compound, case, theory, remark, result
gaseous tBuNHNH2, name: tert-butylhydrazine, G0W0@ωB97X-D3(BJ)//ωB97X-D3(BJ), -, "electron binding energy of occupied level 13, numbered downward from the highest with degenerate levels taken together 18.3 eV"
gaseous SiBr(NMe2)2, name: bromobis(dimethylamido)silicon, G0W0@ωB97X-D3(BJ)//ωB97X-D3(BJ), not checked against measurements, "electron binding energy of occupied level 13, numbered downward from the highest with degenerate levels taken together 14.2 eV; electron binding energy of occupied level 14, numbered downward from the highest with degenerate levels taken together 15.2 eV; electron binding energy of occupied level 15, numbered downward from the highest with degenerate levels taken together 15.5 eV; electron binding energy of occupied level 16, numbered downward from the highest with degenerate levels taken together 15.8 eV; electron binding energy of occupied level 17, numbered downward from the highest with degenerate levels taken together 16.3 eV; electron binding energy of occupied level 18, numbered downward from the highest with degenerate levels taken together 17.4 eV"
gaseous HfBr(NMe2)3, name: bromotris(dimethylamido)hafnium, G0W0@ωB97X-D3(BJ)//ωB97X-D3(BJ), not checked against measurements, "electron binding energy of occupied level 13, numbered downward from the highest with degenerate levels taken together 22.9 eV; electron binding energy of occupied level 14, numbered downward from the highest with degenerate levels taken together 27.2 eV"
gaseous W(CO)5(PH3), name: pentacarbonyl(phosphine)tungsten, G0W0@ωB97X-D3(BJ)//ωB97X-D3(BJ), not checked against measurements, "electron binding energy of occupied level 13, numbered downward from the highest with degenerate levels taken together 21.9 eV; electron binding energy of occupied level 14, numbered downward from the highest with degenerate levels taken together 34.3 eV"
gaseous PdH(hfac), name: (hexafluoroacetylacetonato)hydridopalladium, G0W0@ωB97X-D3(BJ)//ωB97X-D3(BJ), not checked against measurements, "electron binding energy of occupied level 13, numbered downward from the highest with degenerate levels taken together 16.0 eV; electron binding energy of occupied level 14, numbered downward from the highest with degenerate levels taken together 16.6 eV; electron binding energy of occupied level 15, numbered downward from the highest with degenerate levels taken together 17.0 eV; electron binding energy of occupied level 16, numbered downward from the highest with degenerate levels taken together 17.1 eV; electron binding energy of occupied level 17, numbered downward from the highest with degenerate levels taken together 17.5 eV; electron binding energy of occupied level 18, numbered downward from the highest with degenerate levels taken together 18.5 eV"